Cr substituting for V in VPt9Pd2 (P4/mmm) (1 in 4) was studied in r2SCAN (remark: doubtful: the cells may be in different spin or electronic states, so their differences needn't come from the stated change), where its mean distance from the doped site to its 12 nearest neighbours equals 2.748 Å and its change in volume per atom equals 0.221 %.
Sr substituting for Cs in Cs2VCl4Br2 (I4/mmm) (1 in 8) was studied in r2SCAN (remark: doubtful: the result may have an error that comes from the set-up or the analysis), where its mean distance from the doped site to its 12 nearest neighbours equals 3.511 Å.
A Cu dopant on a Ti site (CuTi) in Ti₃Sn (Pm3̄m) (substitution level 1/24) was studied in r2SCAN, where its mean distance from the doped site to its 12 nearest neighbours equals 2.898 Å and its change in volume per atom equals -0.855 %.
Within PBEsol, a Sn dopant on a Tl site (SnTl) in PdTl₂F₆ (Fm3̄m) (substitution level 1/8) (remark: doubtful: the result may have an error that comes from the set-up or the analysis) is found to have a mean distance from the doped site to its 12 nearest neighbours of 2.909 Å.
Within r2SCAN, a Sb dopant on a Si site (SbSi) in Al₅Si (P31m) (substitution level 1/12) is found to have a mean distance from the doped site to its 12 nearest neighbours of 2.922 Å and a change in volume per atom of 1.408 %.
An Ag dopant on a K site (AgK) in KBaCoH₆ (F4̄3m) (substitution level 1/8) was studied in PBEsol (remark: doubtful: the result may have an error that comes from the set-up or the analysis), where its mean distance from the doped site to its 12 nearest neighbours equals 2.593 Å.
A Ge dopant on an Al site (GeAl) in NiCu₂Al (I4/mmm) (20% Ge substitution) was studied in r2SCAN, where its mean distance from the doped site to its 12 nearest neighbours equals 2.548 Å and its change in volume per atom equals 0.417 %.
Within PBEsol, a Eu dopant on a Ba site (EuBa) (site 2 of 2) in Ba₃Hf₂BiO₉ (P3̄) (substitution level 1/9) (remark: doubtful: the result may have an error that comes from the set-up or the analysis) is found to have a mean distance from the doped site to its 12 nearest neighbours of 2.928 Å.
Within r2SCAN, an Ir dopant on a Mn site (IrMn) (next to 3 Al and 9 Mn) in rhombohedral Mn₅Al₈ (substitution level 1/10) is found to have a mean distance from the doped site to its 12 nearest neighbours of 2.640 Å.
Within r2SCAN, a Ga dopant on an Ag site (GaAg) in PtAg₃ (Pm3̄m) (substitution level 1/24) is found to have a mean distance from the doped site to its 12 nearest neighbours of 2.825 Å and a change in volume per atom of -0.425 %.
Within PBEsol, a Pb dopant on a Li site (PbLi) in MgLi₃ (Pm3̄m) (substitution level 1/24) is found to have a mean distance from the doped site to its 12 nearest neighbours of 3.038 Å and a change in volume per atom of -0.499 %.
Within r2SCAN, Zn substituting for Al in Mn4AlGe (Pmc21) (1 in 4) (remark: doubtful: the result may have an error that comes from the set-up or the analysis) is found to have a mean distance from the doped site to its 12 nearest neighbours of 2.725 Å.
Ni on a lattice site (NiFe) in hcp Fe (substitution level 1/36) was studied in r2SCAN (remark: doubtful: the cells may be in different spin or electronic states, so their differences needn't come from the stated change), where its mean distance from the doped site to its 12 nearest neighbours equals 2.565 Å.
A Zn dopant on an In site (ZnIn) in InSn (Pmmn) (6.25% Zn substitution) was studied in PBEsol, where its mean distance from the doped site to its 12 nearest neighbours equals 3.244 Å and its change in volume per atom equals -1.115 %.
Within r2SCAN, a Fe dopant on an Ir site (FeIr) in TiTaIr₂Co₄ (P4mm) (substitution level 1/8) (remark: doubtful: the cells may be in different spin or electronic states, so their differences needn't come from the stated change) is found to have a mean distance from the doped site to its 12 nearest neighbours of 2.666 Å.
A Lu dopant on a Sr site (LuSr) in cubic double perovskite Sr₂AlTaO₆ (substitution level 1/8) was studied in r2SCAN (remark: doubtful: the result may have an error that comes from the set-up or the analysis), where its mean distance from the doped site to its 12 nearest neighbours equals 2.670 Å.